Computed values

Formula & Space group & System & Theory & Remark & Result \\
\hline
interstitial H in amorphous Ga-Sn-O with an Ga/Sn atomic ratio of 1/1 & - & charge -1, H coordinated to Ga at 1.52 Å, nearest-neighbour O of H at 2.31 Å & DFT-r2SCAN & a learned potential made the glass; this method's wavenumbers just missed their lab check & highest harmonic vibrational frequency of H 2084 cm^-1; q_Bader(H) -0.39 e \\
monoclinic zirconia & P21/c & Ga at the Zr position complexed with La at the Zr position, charge -2, atom: O with 1 Ga at 1.89 Å, 1 Zr at 2.06 Å and 1 La at 2.30 Å, 1.9 Å from the defect & DFT-r2SCAN & - & QTAIM atomic charge of O in the ground state -1.31 e; defect-induced change in the Bader charge on oxygen -0.01 e \\
a-GaZnO (Ga:Zn = 1:5) & - & O atom (bonded to 1 Ga and 3 Zn; 3.58 Å from the defect) at an O vacancy holding two H (charge +2; as one H on metal and a hydroxyl; the missing O was bonded to 2 Ga and 1 Zn; nearest metals Ga at 1.7 Å, Zn at 2.0 Å, Ga at 2.9 Å, Zn at 3.0 Å and Ga at 3.3 Å) & DFT-r2SCAN & not checked against measurements; a learned potential made the glass; without the cell's charged background, about 0.2 eV higher per unit of positive charge; with the core hole its sign may differ & initial-state O 1s core-level binding energy shift relative to the O average in the defect-free film 0.33 eV; initial-state chemical shift of the O 1s XPS binding energy from the same atom's defect-free value 0.10 eV \\
hexagonal boron nitride & - & C at the N position complexed with a B monovacancy, at the measured lattice, charge -1, spin 1/2, about C1 symmetry, nucleus: N with 2 B at 1.47 to 1.59 Å and 1 C at 1.59 Å, 1.59 Å from the atom with the most spin & DD-PBE0 on HSE06 geometries & a lower, rearranged state exists & ¹⁴N isotropic hyperfine coupling constant -2.46 MHz; dipolar hyperfine coupling T of ¹⁴N (A∥ = A_iso + 2T) 3.44 MHz; e²Qq/h (¹⁴N) 3.50 MHz; local spin population from Voronoi analysis 0.048 electrons \\
the reaction CoO(EtCp)* → Co(EtCp)* + O* on Co(0001) & - & - & rev-vdW-DF2 & this method missed its lab check & activation energy from the adsorbed reactant 0.47 eV \\
α-cristobalite SiO2(101) with 4.9 NH2 per nm² & - & etch step (*O)3Si(NH2) + H2O(g) → (*O)2Si(NH2)(OH) + *OH (H2O breaking the Si-O back bond), 1.63 nm² cell & r²SCAN+rVV10 & the surface is metastable, as it has a lower form & product Si-O bond length (new bond) 1.65 angstrom; product O-H bond length (new bond) 0.98 angstrom \\
a-HfO2 with OH coverage of 6.7 nm⁻² & - & adsorbed product of the step O-H* + O-HfCl3* → (O)2HfCl2* + HCl (earlier: HfCl4 binds at O-H and loses Cl as HCl), adsorbed at an areal density of 0.84/nm² & r²SCAN on r²SCAN+rVV10 geometries & one small patch, and a learned potential made the glass; the product may have lower forms & change in vacuum level on adsorption (after minus before) 0.97 eV \\
a-InGaO (In:Ga = 1:2) & - & O atom (neighbours Ga at 1.86 Å (which has 4 O), Ga at 1.87 Å (3 O), In at 2.27 Å (6 O); 2.2 Å from the defect) at an O vacancy (charge 0; the missing O was bonded to 1 In and 2 Ga; nearest metals Ga at 1.2 Å, In at 2.2 Å, Ga at 2.6 Å, Ga at 2.8 Å and Ga at 3.5 Å) & HSE06 ΔSCF on r²SCAN geometries & not checked against measurements; a learned potential made the glass & O 1s core-level binding energy shift relative to the O average in the defect-free film -0.28 eV \\
reactant-side complex (gas-phase protolysis, Zr(CH3O)3Cl + CH3OH → Zr(CH3O)4 + HCl) & - & 2S+1 = 1 & r²SCAN-D4//ωB97X-D3(BJ) & not checked against measurements & ΔH(298 K) relative to separated reactants -56.1 kJ/mol \\
diamond-cubic germanium & Fd-3m & interstitial vanadium atom, lowest-energy configuration for each charge state & DFT-HSE06 & a doubtful electronic state & ΔE_f (q = +1, E_F = E_VBM) at a hydrostatic volume change ΔV/V_0 = -1.5% 84 meV; ΔE_f (q = +1, E_F = E_VBM) at a hydrostatic volume change ΔV/V_0 = +1.5% -80 meV; E_f(ε) − E_f(0) for charge state q = +1 with E_F at the VBM, biaxial strain ε = -2% in the (001) plane, most favorable orientation 209 meV; E_f(ε) − E_f(0) for charge state q = +1 with E_F at the VBM, biaxial strain ε = +2% in the (001) plane, most favorable orientation 11 meV; ΔE_form (-1% strain, uniaxial stress ∥ [110], q = +1, E_F at VBM, most stable orientation) 96 meV; ΔE_form (+1% strain, uniaxial stress ∥ [110], q = +1, E_F at VBM, most stable orientation) 1 meV \\
monoclinic (P21/c) ZrO2 with Al on 12.5% of the cation sites and compensating vacancies on 3.12% of the O sites & - & clamped to the polar phase's (001) plane at -2% biaxial strain, in its own lowest orientation, one quasi-random Zr28Al4O62 cell & r²SCAN+rVV10 & - & volume per cation site 33.21 Å³; mean biaxial stress (tension positive) -6.2 GPa \\
Pt substituting for Mo in free-standing monolayer 2H-MoS2 & - & - & r²SCAN+rVV10 & such values missed their lab check & donor level (0/+) above E_v 0.33 eV \\
monoclinic gallium oxide & - & Ca at the Ga position complexed with an O monovacancy, charge -1, on the O site with 3 Ga at 1.84 to 1.94 Å and the Ga site with 6 O at 1.94 to 2.07 Å, atom: O with 2 Ga at 1.80 to 1.90 Å and 1 Ca at 2.20 Å, 2.2 Å from the defect & r²SCAN ΔSCF & such values missed their lab check & oxygen 1s core-electron binding energy minus its value at the same site in the defect-free lattice -1.00 eV; O 1s core-level binding energy shift relative to the average over O sites in the perfect crystal -1.23 eV; initial-state contribution to the O 1s core-level shift relative to the same site in the perfect crystal -1.04 eV; screening contribution to the O 1s binding-energy shift with respect to the corresponding site in the pristine crystal 0.04 eV \\
gas-phase dissociative ionization e⁻ + LaPhCl2 → LaCl2 + Ph⁺ + 2 e⁻ & - & - & r²SCAN-D4//ωB97X-D3(BJ) & not checked against measurements & minimum energy thermochemically required for the reaction at 0 K 11.37 eV \\
surface reaction H2O_ads → OH_ads + H_ads on Ru(0001) with 9.8 × 10¹⁴ cm⁻² of preadsorbed CO & - & supercell area of 1.02 nm² & rev-vdW-DF2 & this method missed its lab check on clean surfaces' barriers & activation energy from the adsorbed reactant 1.36 eV; E_a,rev (from separately adsorbed products) 1.32 eV; change in transition-state energy from the clean surface, with both energies relative to the gas 0.08 eV \\
vacuum-separated Hf0.5Zr0.5O2 (101) slab containing 6 cation planes and constructed from the tetragonal structure (space group P42/nmc) & - & indexed on a 3.6 × 3.6 × 5.2 Å cell, Hf and Zr in alternate planes, 1×2 cell, bare, doped with 1 Si for Hf per 90 Å² cell, dopants in the second cation layer at the face with the lower vacuum level before doping & LDA on r²SCAN+rVV10 geometries & not checked against measurements & solution energy with α-cristobalite consumed and monoclinic HfO2 released 0.583 eV per Si; vacuum-level step of the doped film minus that of the undoped film (each as the originally higher-level face minus the other) 0.18 eV \\
tetragonal rutile tin dioxide & - & Ga at the Sn position complexed with an interstitial H atom, charge +1, spin 1/2, about C1 symmetry, nucleus: Sn with 6 O at 2.00 to 2.18 Å, 2.18 Å from the atom with the most spin & DFT-HSE06 & - & local spin population from Voronoi analysis -0.006 electrons; integrated s spin density inside the atomic PAW sphere -0.003 electrons; local p-channel spin population (PAW-sphere projection) -0.006 electrons; d-orbital spin population in the atom's PAW sphere -0.003 electrons; atomic f spin population ρ_f (PAW sphere) 0.001 electrons \\
zinc blende indium phosphide & F-43m & In-on-P antisite, M_tot = 0 μ_B at q = +4, M_tot = 1 μ_B at q = +3 & DFT-HSE06 & one charge is never the lowest (negative U); such energies were too low in their lab check & vertical emission energy for recombination of a conduction band electron with the defect in charge state +4 0.53 eV; vertical hole photoionization energy of the defect in charge state +4 0.82 eV \\
β-ZrF4(100) surface & - & ligand transfer F* + Zn(CH3)2 → CH3* + ZnF(CH3), which hands CH3 to a top Zr atom (originally bonded to 6 F), 1.54 nm² supercell & RPBE//r²SCAN+rVV10 & r2SCAN+rVV10 missed its lab check on barriers; the saddle covers only part of the step; the saddle may be that of another motion & activation energy from the adsorbed state 0.04 eV; transition state energy with respect to the separated reactants 0.60 eV; reverse barrier from the adsorbed products -0.03 eV; largest cumulative energy rise from any state to a later one on the reaction and desorption pathway 1.38 eV \\
Si(110):H (1 H per top Si) & - & etch step Br2(g) → Br (held as an anion, near the surface but with no covalent bond to it) + Br (on a further Si and its neighbour Si), with the surface's Si-Si parted (the first reaction of Br2 near the Si-Si chain bond of (*Si)(*SiH)2SiBr), cell area 1.25 nm² & transition-state theory on r²SCAN+rVV10 & this method missed its lab check on barriers; a lower path may exist; another bond may react more easily & log10 of the elementary-step rate per free surface site in s⁻¹ from the gas at p = 1 Torr and T = 25 °C -6.5; log10 of the elementary-step rate per free surface site in s⁻¹ from the gas at p = 1 Torr and T = 250 °C -2.8; log10 of the elementary-step rate per free surface site in s⁻¹ from the gas at p = 1 Torr and T = 600 °C -0.7; log10(k/s⁻¹) for barrier crossing from the adsorbed state at 25 °C -1.2; log10(k/s⁻¹) for barrier crossing from the adsorbed state at 250 °C 4.6; log10(k/s⁻¹) for barrier crossing from the adsorbed state at 600 °C 7.6 \\
(0001)-oriented β-Si3N4 with surface concentrations of 6.0 × 10¹⁴ NH2/cm² and 6.0 × 10¹⁴ NH/cm² & - & N atom (in C7H14HfN3; bonded to 2 C and Hf; accepting an H bond from N) of the adsorbed product of the step N-Hf(C5H5)(NMe2)2* + N2H4 → N-Hf(C5H5)(NMe2)(NHNH2)* + HNMe2 (earlier: HfCp(NMe2)3 binds at N-H and loses NMe2 as HNMe2), adsorbed at an areal density of 0.67/nm² & PBEsol ΔSCF on r²SCAN+rVV10 geometries & not checked against measurements; the product may have lower forms & core-level N 1s binding-energy shift relative to N bonded to 2 C and Hf in gaseous HfCp(NMe2)3, a mean over 3 such atoms -1.25 eV \\
clean (001)-oriented C54 TiSi2 surface & - & Cl atom (bonded to Mo, and to Ti of the surface; one of 3 alike) of intact adsorbed MoOCl4, adsorbed at an areal density of 0.64/nm² & r²SCAN+rVV10 & the thin slab distorts; the surface is metastable, as it has a lower form; partly dissociated, with a bond stretched by over 18%; at best metastable, as a reacted form is lower & interatomic distance between bonded Cl and Mo atoms 2.67 angstrom; interatomic distance of the Cl-Ti bond (adsorbate to substrate) 2.57 angstrom; Δz above the uppermost heavy atom of the adsorbate-free surface 2.2 angstrom \\
cubic IrAl & Pm-3m & vacancy-assisted Ti migration, Ir-site substitutional–vacancy pair, vacancy also on the Ir site & optB86b-vdW on r²SCAN geometries & not checked against measurements; an upper bound; activation energies built on it missed their lab check & activation energy for migration in three dimensions 4.50 eV; energy of the highest solute–vacancy exchange transition state above the lowest-energy solute–vacancy pair 2.28 eV \\
tetragonal niobium trialuminide (NbAl3) & I4/mmm & D0₂₂ structure, compressive loading in the [100] direction, remaining stresses relaxed & DFT-r2SCAN & - & smallest eigenvalue ρv² of the acoustic tensor under 8% compressive strain 66.8 GPa; smallest eigenvalue ρv² of the acoustic tensor under 10% compressive strain 52.7 GPa \\